Simulation summary

## β-Si3N4(0001) with F and NH coverages of 6.0 and 6.0 nm⁻², etch step (*N)SiF3 + HF(g) → *NH + SiF4(g) (HF breaking the last Si-N back bond; once the site has reacted with 2 HF), 1.50 nm² supercell
r2SCAN+rVV10 results
outward dipole difference per cell, μ_final − μ_initial, between the surfaces after and before the step, with any gaseous product desorbed: 0.25 e Å

## (OH + H)/AlN(10-10) (1 OH per top Al site, 1 H per top N site), etch step *Al + *OH + HF(g) + NH3(g) → *Al-F + H2O(g) + NH3(g) (HF turning OH into H2O, with NH3 as the proton's relay), 0.93 nm² supercell
r2SCAN+rVV10 results
remark: the surface is metastable, as it has a lower form
outward dipole difference per cell, μ_final − μ_initial, between the surfaces after and before the step, with any gaseous product desorbed: -0.11 e Å